Calculated properties

With RPBE//rev-vdW-DF2, we obtain for the reaction Ru(tmm)(CO)3(g) + 13/3 O2(g) → Ru(s) + 4 CO2(g) + 3 CO(g) + 7/3 H2(g) + 2/3 H2O(g) (tmm: trimethylenemethane) (remark: this method missed its lab check, putting depositions too far uphill) a ΔE_elec of reaction of -15.03 eV, a reaction free energy ΔG(T = 200 °C, p_i = 1 bar for each gas) of -18.34 eV, a reaction free energy ΔG(T = 300 °C, p_i = 1 bar for each gas) of -18.93 eV and a reaction free energy ΔG(T = 400 °C, p_i = 1 bar for each gas) of -19.53 eV.
With r²SCAN, we obtain for an O atom (bonded to 4 In; to 3 In and 1 Ga without the defect; 2.48 Å from the defect) at an O vacancy holding one H (charge +1; as H on metal; the missing O was bonded to 4 In; nearest metals In at 2.2 Å, In at 2.3 Å, In at 2.3 Å, In at 2.4 Å and In at 3.6 Å) in amorphous In-Ga-O with In:Ga = 3:1 (remark: not checked against measurements; a learned potential made the glass; without the cell's charged background, about 0.2 eV higher per unit of positive charge; with the core hole its sign may differ) an O 1s BE shift (initial state only) vs. mean O BE of the defect-free film of 0.39 eV and a change in the atom's initial-state O 1s binding energy on introducing the defect of 0.06 eV.
Calculations on the reaction Pt(PF3)* → Pt* + PF3* on Si-terminated PtSi(011) (axes b < a < c) precovered with 10.1 Si per nm² (1.58 nm² cell) with r²SCAN+rVV10//rev-vdW-DF2 (remark: the same calculation in rev-vdW-DF2 missed its lab check on clean surfaces' barriers; the surface itself rearranges; the saddle has no imaginary mode on a rigid slab) yield a reverse activation energy relative to the separately adsorbed products of 0.85 eV.
Calculations on the gas-phase dissociation BCl2(hmds)⁻ → BCl(hmds)⁻ (rearranged) + Cl (hmds: bis(trimethylsilyl)amido) with ωB97M-V//ωB97X-D3(BJ) (remark: not checked against measurements; the ion is at best metastable; a dipole-bound anion wouldn't show in this basis) yield a ΔE_diss(0 K) of 2.74 eV.
Calculations on O diffusion along the Σ3 (112)[1-10] symmetric tilt grain boundary in fcc Ir with RPBE (remark: the same calculation in r2SCAN missed its lab check) yield a ΔE_seg (reference: most stable solute site in bulk Ir, negative = segregation favored) of -0.58 eV.
Calculations on orthorhombic antipolar HfO2 (space group No. 61, Pbca) containing aluminum on 12.5% of its cation sites and charge-balancing oxygen vacancies on 3.12% of its O sites (clamped to the polar phase's (111) plane at -2% biaxial strain, in its own lowest orientation, one quasi-random Hf28Al4O62 cell) with HSE06 on r²SCAN+rVV10 geometries (remark: not checked against measurements; a more distorted form of the stress-free polar phase is lower) yield a shift of the highest occupied level from its position in the polar Pca2_1 film, using anion alignment of 0.04 eV and a CBM position referenced to the CBM of the polar Pca21 film, using anion alignment of 0.24 eV.
With r²SCAN, we obtain for CuI (F-43m) (in tension along [100], other stresses relaxed) a frequency of the softest non-translational phonon mode in a small supercell under 22.5% tensile strain (negative values denote imaginary modes) of 0.97 THz and a frequency of the softest non-translational phonon mode in a small supercell under 27.5% tensile strain (negative values denote imaginary modes) of 0.63 THz.
With RPBE//rev-vdW-DF2, we obtain for the surface dissociation step SiCl2F2* + * → SiCl2F* + F* on Co/Si-terminated CoSi2(110) (remark: DFT didn't follow the whole path) a transition-state energy referenced to the vapour-phase reactant of 1.48 eV.
Calculations on an F atom (bonded to Al and Ni of the surface; one of 2 alike) of reacted SF4 (split into S (on Al and Ni), 2 × F (on Al and Ni) and 2 × F (on Al)) on clean NiAl(110) (coverage 1.08 per nm²) with PBEsol ΔSCF on r²SCAN+rVV10 geometries (remark: not checked against measurements; other products may be lower) yield a ΔE_B(F 1s) + Φ(adsorbate-free surface), relative to the average over 4 F bonded to S in gaseous SF4 of -4.84 eV.
With binary-encounter-Bethe (BEB) theory on Hartree-Fock orbitals with an ωB97M-V threshold, we obtain for gaseous GeH2(NMe2)2 (name: bis(dimethylamino)germane) (remark: this method missed its lab check) a total electron-impact ionization cross section at the peak of 19.4 Å².
With TASK, we obtain for an O vacancy with added H near the interface of amorphous La2O3 on amorphous SiO2 (6.1 Å into the amorphous La2O3 from interface 1) (remark: one site in one model; shallow levels aren't counted; the passivant doesn't stay bonded at the defect; includes a wider rearrangement of the stack; its depth differs with its charge) a q(E_F = E_VBM), a-La2O3 of 3 e and a q at E_F = E_CBM of amorphous La2O3 of 1 e.
Calculations on an O vacancy plus H close to the interface between Al2O3 and the cation-terminated (001) face of In0.5Ga0.5As (0.1 Å into the In0.5Ga0.5As from interface 1, the upper cation-terminated (001) face of In0.5Ga0.5As against Al2O3) with r²SCAN (remark: one site in one model; the passivant doesn't stay bonded at the defect; not checked against measurements) yield an energy released on binding a free H atom, with the defect in charge state 0 both before and after of 1.44 eV, an energy released on binding a free H atom, with the defect in charge state -1 both before and after of 3.24 eV, an E_b vs. free H atom (E_F = E_V of In0.5Ga0.5As, positive when bound) of 2.45 eV, a binding energy relative to an isolated H atom with the Fermi level at midgap of In0.5Ga0.5As (positive = bound) of 2.36 eV and a H binding energy E_b (free-atom reference, positive if bound, E_F at the In0.5Ga0.5As CBM) of 2.26 eV.
Calculations on an O atom (neighbours Ga at 1.80 Å (which has 4 O), Ga at 1.97 Å (5 O), Zn at 2.03 Å (4 O), Zn at 2.49 Å (5 O); 2.17 Å from the defect) at an O vacancy (charge +2; the missing O was bonded to 2 Ga and 2 Zn; nearest metals Ga at 2.1 Å, Zn at 2.2 Å, Zn at 2.5 Å, Ga at 2.6 Å and Ga at 3.4 Å) in amorphous In-Ga-Zn oxide (In:Ga:Zn = 1:2:1) (1 eV broadening, energy scale calibrated to ZnO's measured peak) with r²SCAN with half a core hole (remark: such values missed their lab check; a learned potential made the glass) yield an O K-edge absorption onset at a cross section of 0.25 Mb of 531.96 eV, a center of gravity of the O K-edge absorption from 528 to 548 eV of 539.04 eV, an O K-edge XANES peak energy (peak 1 of 3) of 535.3 eV, an E_peak (O K-edge XAS, 2nd of 3 peaks) of 539.5 eV and an O K-edge absorption peak energy (3rd of 3 peaks) of 543.7 eV.
With PBEsol ΔSCF on r²SCAN+rVV10 geometries, we obtain for an N atom (in C4H12N2Sb; bonded to 2 C and Sb; one of 2 alike) of the adsorbed product of the step N-H* + Sb(NMe2)3 → N-Sb(NMe2)2* + HNMe2 on β-Si3N4(0001) termination carrying 6.0 NH2 + 6.0 NH per nm² (coverage 0.67 per nm²) (remark: its lab check passed, but had no case like this; the product may have lower forms; less sure, as electrons probably drifted into a level that the hole pulls down) a N 1s core-level binding energy (CLBE, from the surface's pre-adsorption vacuum level, aligned to one measured peak) of 402.43 eV and a ΔBE(N 1s) vs. the substrate peak of 1.88 eV.
With DD-RSH-CAM, we obtain for a fluorine interstitial in t-Te (remark: an unsure finite-size correction; a lower state may be missing; spin-orbit coupling matters here, and is left out; this method missed its lab check) a trap depth E_c − E_t (-/+) of 0.12 eV.
Calculations on beryllium on a lattice site in Ti (P63/mmc) with RPBE on r²SCAN geometries (remark: not checked against measurements) yield a solution energy of Be relative to bulk Be of 0.32 eV.